DFT results

Q: What does r2SCAN+rVV10 give for La substituting for Sr in SrSnSeTe [Pmm2] (1 in 8) (remark: doubtful: it includes the strain energy of another functional's geometry)?
A: The ΔE<sub>sub</sub> is 0.3 eV.

Task: estimate the r2SCAN result for a neutral vacant N site (Va<sub>N</sub>) (next to 2 Al and 4 Sc) in ordered Sc<sub>0.8</sub>Al<sub>0.2</sub>N [I4/m] (30-atom cell).
Answer: computed max. energy gap near E<sub>F</sub> 0.480 eV and computed energy gap between occupied and unoccupied states 0.000 eV